{"compound": "Ir", "space_group": "Fm-3m", "system": "vacancy-mediated jump of one Pd solute atom into an adjacent vacant Ir site, 2.72 Å jump with fractional vector 0, 0.5, 0.5", "method": "LAK + a wind-force scattering model", "remark": "the same calculation in r2SCAN missed its lab check; the calculated sign isn't robust; its sign is often wrong in transition metals", "wind effective valence times resistivity, K, with the current parallel to the atomic jump (negative sign for a wind force along the electron flow) [uOhm cm]": -7}
{"compound": "a-InGaZnO4 with interstitial O", "system": "at a site where it rests at charge 0 as a peroxide ion, with O bonded to Ga at 1.91 Å, In at 2.63 Å, and O bonded to In at 2.17 Å, In at 2.24 Å", "method": "HISS", "remark": "a learned potential made the glass; not checked against measurements, and a related check on crystals missed; a single hole may be bound too weakly; one site in one model; includes a lasting rearrangement of the glass; a lower form of another sort isn't counted", "Ec − ε(0/-) [eV]": 1.01, "Ec − ε(-/2-) [eV]": 2.15, "ε(0/-) − Ev [eV]": 2.28, "ε(-/2-) − Ev [eV]": 1.15}
{"compound": "Si-I", "system": "Ge(Si)-N(i) complex, charge 0, spin 1/2, about Cs symmetry, nucleus: Si with 4 Si at 2.36 to 2.45 Å, 5.67 Å from the atom with the most spin", "method": "PBEsol on HSE06 geometries", "remark": "the isotropic part lacks core polarization", "isotropic ²⁹Si hyperfine parameter A_iso [MHz]": -76.9, "axial component b of the ²⁹Si hyperfine tensor (A∥ = a + 2b) [MHz]": -5.44}
{"compound": "(101) twin boundary of C54-structured TiSi2", "system": "with a the shortest axis and c the longest", "method": "r²SCAN", "d_min(Si-Si) [Å]": 2.50, "min. Si-Ti interatomic distance, d_min [Å]": 2.52, "d_min(Ti-Ti) [Å]": 3.14}
{"compound": "LaRh6Ge4", "space_group": "P-6m2", "system": "r2SCAN structure", "method": "r²SCAN + Boltzmann transport with a constant mean free path", "remark": "not checked against measurements", "three-axis average of the transverse orbital MR at a field-mean free path product of 100 T nm [%]": 1.3, "three-axis average of the transverse orbital MR at a field-mean free path product of 1000 T nm [%]": 35, "longitudinal orbital MR ratio [ρ(B) − ρ(0)]/ρ(0) at Bℓ = 100 T nm, three-axis mean [%]": 0.36, "longitudinal orbital MR ratio [ρ(B) − ρ(0)]/ρ(0) at Bℓ = 1000 T nm, three-axis mean [%]": 9.0}
{"compound": "amorphous Ta2O5 film surface with an areal OH density of 4.7/nm²", "system": "bis(ethylcyclopentadienyl)ruthenium adsorbed on a full inhibitor layer of butanethiol (bound by BuSH + OH* → C4H9S* + H2O; 3.1 per nm²), 1.27 nm² cell", "method": "transition-state theory on HSE06-D3(BJ)//r²SCAN+rVV10", "remark": "not checked against measurements; one patch of a glass that a learned potential made; the slab has a lower form; with estimated vibrations", "activation energy for molecular desorption from the Arrhenius equation at 250 °C [eV]": 0.76, "log10 of the molecular desorption rate constant in s⁻¹ at 150 °C": 9.2, "log10 of the molecular desorption rate constant in s⁻¹ at 250 °C": 11.0, "log10 of the molecular desorption rate constant in s⁻¹ at 350 °C": 12.1}
{"compound": "one Ga atom on a free-standing 1H-NbS2 monolayer with a top-bottom S vacancy pair at the closest possible separation", "method": "RPBE on rev-vdW-DF2 geometries", "remark": "the same calculation in r2SCAN+rVV10 missed its lab check", "Eb at the lowest-energy site, relative to the free atom (positive = bound) [eV]": 2.48, "transition-state energy relative to the isolated atom, for passage through the sheet [eV]": -0.95, "ΔE_min (ref. adatom on pristine sheet) [eV]": 0.37, "transition-state energy for passing through the sheet, relative to an adatom on the pristine sheet [eV]": 1.90}
{"compound": "the aqueous cleavage of the Si-N bond of Si(NHSiH3)2F-NHSiH3 (a cluster model of silicon nitride) by HF with acetic acid", "system": "3 further explicit waters, etchant at 1 mol/L, its parts already together, associative path", "method": "ωB97M-V/C-PCM//B3LYP-D4", "remark": "this method missed its lab check", "relative Gibbs energy of the pre-reactive complex (25 °C, separated reactants as zero) [kJ/mol]": 41.9, "Gibbs free energy of the first transition state (Si-F bond formation) relative to the separated reactants at 25 °C [kJ/mol]": 58.7, "ΔG of the first intermediate (adduct) vs. separated reactants at 25 °C [kJ/mol]": 34.7, "Gibbs energy ΔG of the 2nd intermediate (addition complex) relative to the infinitely separated reactants at 25 °C [kJ/mol]": -7.3, "Gibbs energy ΔG at 25 °C of the third intermediate (an adduct) referenced to infinitely separated reactants [kJ/mol]": -0.9, "G_rel of the 3rd TS (Si-N bond-breaking step, T = 25 °C, zero at isolated reactants) [kJ/mol]": 13.7}
{"compound": "the gas-phase reaction Sc(SiH3)Cl2 → ScCl2 + SiH3", "method": "a collision-limit estimate on PBE0-D3(BJ)", "remark": "not checked against measurements", "log10(k∞,max/s⁻¹) at 200 °C": -7.6, "log10(k∞,max/s⁻¹) at 300 °C": -3.3, "log10(k∞,max/s⁻¹) at 400 °C": -0.3}
{"compound": "P in place of one Si atom 0.6 Å below the Ni-terminated δ-Ni2Si(100) surface", "system": "axes b < a < c", "method": "rev-vdW-DF2", "remark": "this method missed its lab check on pure metals", "segregation energy relative to the equivalent site 3.5 Å below the surface (negative if this site is favored) [eV]": -0.76}
{"compound": "methylated amorphous SiO2 (a model of SiOCH), with 2.8 Si-CH3 and 1.4 OH per nm²", "system": "reaction OH* + BuSH → SBu* + H2O (BuSH = butanethiol), 1.45 nm² cell", "method": "rev-vdW-DF2//r²SCAN+rVV10", "remark": "not checked against measurements; one patch of a glass that a learned potential made; the slab may have a lower form", "E(adsorbed products) − E(separated reactants) [eV]": -0.01, "reaction energy including product desorption, relative to the separated reactants [eV]": 0.25, "E_des of the gaseous product [eV]": 0.26}
{"compound": "antipolar orthorhombic (Pbca) ZrO2 with Ba on 3.12% of the cation sites and compensating vacancies on 1.56% of the O sites", "system": "clamped to the polar phase's (001) plane at +2% biaxial strain, in its own lowest orientation, one quasi-random Zr31BaO63 cell", "method": "r²SCAN+rVV10", "remark": "not checked against measurements", "theoretical band gap (counting any defect levels) [eV]": 4.19}
{"compound": "monoclinic HfO2", "space_group": "P21/c", "system": "interstitial Co, net spin 1 μB at charge +2 and 2 μB at charge +1", "method": "HISS", "remark": "a lower electronic state was found; such values missed their lab check", "vertical emission energy for radiative capture of an electron by the defect in charge state +2 [eV]": 1.49, "vertical photoionisation energy for electron release from charge state +1 [eV]": 4.36}
{"compound": "gas-phase proton-transfer reaction RhH(CO)4 + HI → RhI(CO)4 + H2", "method": "CCSD(T)//ωB97X-D3(BJ)", "remark": "the same calculation in ωB97M-V missed its lab check on activation energies; its basis overbinds saddles with such heavy atoms, so the barrier is probably too low", "enthalpy of the singlet transition state relative to the separated reactants at 298 K [kJ/mol]": 115.6}
{"compound": "amorphous Al2O3 film surface with an areal OH density of 7.2/nm²", "system": "reaction C2H2N3* + H2 → triazole + H* at a full inhibitor layer of 1,2,4-triazole (bound by triazole + OH* → C2H2N3* + H2O; 2.7 per nm²), 1.11 nm² cell, gas at 10 Pa", "method": "transition-state theory on optB88-vdW//r²SCAN+rVV10", "remark": "r2SCAN+rVV10 missed its lab check on layers' densities and losses; one patch of a glass that a learned potential made; the slab has a lower form", "log₁₀ of the net reaction rate per surface site (s⁻¹) at 150 °C, side reactions ignored": -28.9, "log₁₀ of the net reaction rate per surface site (s⁻¹) at 250 °C, side reactions ignored": -22.8, "log₁₀ of the net reaction rate per surface site (s⁻¹) at 350 °C, side reactions ignored": -18.7, "log₁₀ of the net reaction rate per surface site (s⁻¹) at 450 °C, side reactions ignored": -15.8}
{"compound": "gas-phase reaction Se(OMe)2 → SeH(OMe) + HCHO", "method": "ωB97M-V//PBE0-D3(BJ)", "remark": "not checked against measurements", "single-step enthalpy barrier at 298 K [kJ/mol]": 203.8, "ΔG‡ (298 K, 1 bar), one step [kJ/mol]": 206, "ΔG‡ (500 K, 1 bar), one step [kJ/mol]": 207, "ΔG‡ (700 K, 1 bar), one step [kJ/mol]": 207}